{"formula": "reaction Co(iPr-amd)2* + O* → Co(CH3CH(CH2)NC(CH3)NCH(CH3)CH3)(iPr-amd)* + OH* on Co(0001)", "case": "iPr-amd: N,N'-diisopropylacetamidinate", "xc": "harmonic transition-state theory on rev-vdW-DF2", "remark": "this method missed its lab check on barriers; the barrier may be far too high, as the path may not begin at the reactant's lowest pose", "200 °C forward rate constant per site at unit coverages, log10(k/s⁻¹)": -6.3, "300 °C forward rate constant per site at unit coverages, log10(k/s⁻¹)": -3.3, "400 °C forward rate constant per site at unit coverages, log10(k/s⁻¹)": -1.2, "lg(k_rev/s⁻¹) at 300 °C, site-normalised, unit coverages": -4.4}
{"formula": "reaction HF* → F* + H* on Si-terminated tetragonal MoSi2(112) precovered with 14.5 F per nm²", "case": "lateral cell area: 1.24 nm²", "xc": "harmonic transition-state theory on optB88-vdW//rev-vdW-DF2", "remark": "the same calculation in rev-vdW-DF2 missed its lab check on clean surfaces' barriers; the surface itself rearranges; an adsorbed state may be short-lived; the layer has a lower arrangement that the search missed; the layer rearranges into a higher form than its reference, and a lower one may exist; may include a further rebuilding of the surface", "200 °C forward rate constant, log10(k/s⁻¹)": 2.7, "300 °C forward rate constant, log10(k/s⁻¹)": 4.2, "400 °C forward rate constant, log10(k/s⁻¹)": 5.4}
{"formula": "*CH3C(O)CHC(CH2)O → *CH2C(O)CHC(CH2)O + *H over Ni(111)", "xc": "harmonic transition-state theory on rev-vdW-DF2", "remark": "this method missed its lab check on barriers", "200 °C forward rate constant, log10(k/s⁻¹)": 7.7, "300 °C forward rate constant, log10(k/s⁻¹)": 8.6, "400 °C forward rate constant, log10(k/s⁻¹)": 9.2, "lg(k_rev/s⁻¹) at 300 °C, site-normalised, unit coverages": 8.1}
{"formula": "the reaction HCN* → CN* + H* on Al-terminated γ-TiAl(110)", "xc": "harmonic transition-state theory on optB88-vdW//rev-vdW-DF2", "remark": "the same calculation in rev-vdW-DF2 missed its lab check on barriers", "200 °C forward rate constant, log10(k/s⁻¹)": 3.7, "300 °C forward rate constant, log10(k/s⁻¹)": 5.4, "400 °C forward rate constant, log10(k/s⁻¹)": 6.6, "lg(k_rev/s⁻¹) at 300 °C, site-normalised, unit coverages": 4.9, "log10 of the reaction probability per incident gas molecule at 300 °C": 0.0}
{"formula": "reaction RuO(PhEt)* → RuO* + PhEt* on Ru(10-11)", "case": "PhEt: ethylbenzene", "xc": "harmonic transition-state theory on rev-vdW-DF2", "remark": "this method missed its lab check on barriers", "200 °C forward rate constant, log10(k/s⁻¹)": 9.8, "300 °C forward rate constant, log10(k/s⁻¹)": 10.3, "400 °C forward rate constant, log10(k/s⁻¹)": 10.7, "lg(k_rev/s⁻¹) at 300 °C, site-normalised, unit coverages": 8.0}
{"formula": "cyclo[CCHCHCHCH](ads) → CHCHCHCHC(ads) on W(110)", "xc": "harmonic transition-state theory on RPBE//rev-vdW-DF2", "200 °C forward rate constant, log10(k/s⁻¹)": 9.2, "300 °C forward rate constant, log10(k/s⁻¹)": 9.9, "400 °C forward rate constant, log10(k/s⁻¹)": 10.4, "decadic logarithm of the backward rate coefficient in s⁻¹ at 300 °C": 0.5}
{"formula": "C2H2 + O → CHC + OH reaction with all species adsorbed on Rh(211)", "xc": "harmonic transition-state theory on rev-vdW-DF2", "remark": "this method missed its lab check on barriers", "200 °C forward rate constant per site at unit coverages, log10(k/s⁻¹)": 0.9, "300 °C forward rate constant per site at unit coverages, log10(k/s⁻¹)": 3.1, "400 °C forward rate constant per site at unit coverages, log10(k/s⁻¹)": 4.6, "lg(k_rev/s⁻¹) at 300 °C, site-normalised, unit coverages": -2.0}
{"formula": "reaction Ti(cyclo[CCHCHCHCH])(CH3)2(Cp)* → Ti(CH3)2(Cp)* + cyclo[CCHCHCHCH]* on Al-terminated Al3Ti(110)", "xc": "harmonic transition-state theory on optB88-vdW//rev-vdW-DF2", "remark": "the same calculation in rev-vdW-DF2 missed its lab check on barriers; the barrier may be too low, as DFT didn't follow the whole path", "200 °C forward rate constant, log10(k/s⁻¹)": 4.0, "300 °C forward rate constant, log10(k/s⁻¹)": 5.7, "400 °C forward rate constant, log10(k/s⁻¹)": 6.9, "lg(k_rev/s⁻¹) at 300 °C, site-normalised, unit coverages": 6.2}
{"formula": "surface reaction MoO(NH)(OH)(ads) → MoO2(NH)(ads) + H(ads) on the Mo/N-terminated (001) plane of β-Mo2N", "xc": "harmonic transition-state theory on optB88-vdW//rev-vdW-DF2", "remark": "the same calculation in rev-vdW-DF2 missed its lab check on barriers; the program warned about an electronic state", "200 °C forward rate constant, log10(k/s⁻¹)": 5.9, "300 °C forward rate constant, log10(k/s⁻¹)": 7.2, "400 °C forward rate constant, log10(k/s⁻¹)": 8.1, "lg(k_rev/s⁻¹) at 300 °C, site-normalised, unit coverages": 1.2}
{"formula": "the reaction cyclo[CH(SiCl2)CHCHCHCH]* → cyclo[CH(SiCl)CHCHCHCH]* + Cl* on Si-terminated PtSi(011) (axes b < a < c)", "xc": "harmonic transition-state theory on optB88-vdW//rev-vdW-DF2", "remark": "the same calculation in rev-vdW-DF2 missed its lab check on barriers", "200 °C forward rate constant, log10(k/s⁻¹)": 7.8, "300 °C forward rate constant, log10(k/s⁻¹)": 8.7, "400 °C forward rate constant, log10(k/s⁻¹)": 9.4, "lg(k_rev/s⁻¹) at 300 °C, site-normalised, unit coverages": 6.7}
{"formula": "the reaction Ta(NH3)Cl2* → Ta(NH2)Cl2* + H* on N-terminated ε-TaN(10-11)", "xc": "harmonic transition-state theory on r²SCAN+rVV10//rev-vdW-DF2", "remark": "the same calculation in rev-vdW-DF2 missed its lab check on barriers", "200 °C forward rate constant, log10(k/s⁻¹)": 6.7, "300 °C forward rate constant, log10(k/s⁻¹)": 7.7, "400 °C forward rate constant, log10(k/s⁻¹)": 8.4, "lg(k_rev/s⁻¹) at 300 °C, site-normalised, unit coverages": -5.5}
{"formula": "the reaction CN* → C* + N* on Si-terminated MnP-type RhSi(011) (axes b < a < c)", "xc": "harmonic transition-state theory on rev-vdW-DF2", "remark": "this method missed its lab check on barriers; the barrier may be too low, as DFT didn't follow the whole path", "200 °C forward rate constant, log10(k/s⁻¹)": -22.5, "300 °C forward rate constant, log10(k/s⁻¹)": -16.6, "400 °C forward rate constant, log10(k/s⁻¹)": -12.4, "lg(k_rev/s⁻¹) at 300 °C, site-normalised, unit coverages": 1.6}